DFT results

According to PBEsol, K$_{2}$NaBi (P6$_{3}$/mmc, hexagonal) has a bulk modulus B$_{0}$ of 14 GPa. At the PBEsol level, Fe$_{4}$InGaN$_{2}$ (P$\bar{6}$m2, hexagonal) shows a bulk modulus B$_{0}$ of 190 GPa. At the SevenNet-l3i5 (machine-learned potential) level, Ti2OF5 (Imm2) shows a bulk modulus B$_{0}$ of 114 GPa. At the PET-OMat-S (machine-learned potential) level, BaBe2CdB2O6F2 (P-3) shows a bulk modulus B$_{0}$ of 83 GPa. According to r2SCAN, Ti$_{4}$AlC$_{2}$O (P$\bar{6}$m2, hexagonal) (constrained to the Ti$_{4}$GaC$_{2}$O lattice) has a bulk modulus B$_{0}$ of 190 GPa. At the PBEsol level, IrO$_{2}$ (Pa$\bar{3}$, cubic) shows a bulk modulus B$_{0}$ of 328 GPa. At the PBEsol level, Ag$_{4}$NpO$_{5}$ (I4/m, tetragonal) shows a bulk modulus B$_{0}$ of 92 GPa. At the MACE-MPA-0 (machine-learned potential) level, V$_{2}$FePd$_{5}$ (P$\bar{4}$m2, tetragonal) shows a bulk modulus B$_{0}$ of 160 GPa. At the PBEsol+D3(BJ) level, KGaGeO4 (I-4) shows a bulk modulus B$_{0}$ of 51 GPa. According to SevenNet-0 (machine-learned potential), Ca$_{4}$Ga$_{3}$Ge (Pmm2, orthorhombic) has a bulk modulus B$_{0}$ of 37 GPa. At the SevenNet-0 (machine-learned potential) level, MgGeF$_{6}$ (P$\bar{3}$1c, trigonal) shows a bulk modulus B$_{0}$ of 39 GPa. According to PBEsol, W$_{2}$NbAl$_{5}$ (I4/mmm, tetragonal) has a bulk modulus B$_{0}$ of 163 GPa. According to MACE-MPA-0 (machine-learned potential), LiAgGa2Se4 (I-4) has a bulk modulus B$_{0}$ of 38 GPa. At the SevenNet-l3i5 (machine-learned potential) level, BaPtBiO$_{6}$ (P$\bar{3}$1m, trigonal) shows a bulk modulus B$_{0}$ of 78 GPa. According to PET-OMat-S (machine-learned potential), Lu4ScGa5 (P4/mmm) has a bulk modulus B$_{0}$ of 65 GPa. According to r2SCAN, Hf$_{2}$ZrO (Cc, monoclinic) has a bulk modulus B$_{0}$ of 152 GPa. At the PET-OMAD-S (machine-learned potential) level, Mg$_{3}$YTe$_{4}$ (Cmmm, orthorhombic) shows a bulk modulus B$_{0}$ of 51 GPa. According to PBEsol, BaMgTe$_{2}$ (P4/mmm, tetragonal) has a bulk modulus B$_{0}$ of 36 GPa. At the PET-OMat-S (machine-learned potential) level, Co3Sb (Pm-3m) shows a bulk modulus B$_{0}$ of 162 GPa. According to MACE-MPA-0 (machine-learned potential), Sc$_{2}$CoPb (P4/mmm, tetragonal) has a bulk modulus B$_{0}$ of 74 GPa. According to BEEF-vdW, FeCo$_{2}$Pb (Fm$\bar{3}$m, cubic) has a bulk modulus B$_{0}$ of 128 GPa. According to rVV10, Ti2Re2S7Te (Pm) has a bulk modulus B$_{0}$ of 50 GPa. At the PBEsol level, Pd$_{4}$AuIn (C2/m, monoclinic) shows a bulk modulus B$_{0}$ of 179 GPa. At the PET-OMAD-S (machine-learned potential) level, Al$_{2}$Se$_{3}$S$_{2}$ (Cm, monoclinic) shows a bulk modulus B$_{0}$ of 30 GPa.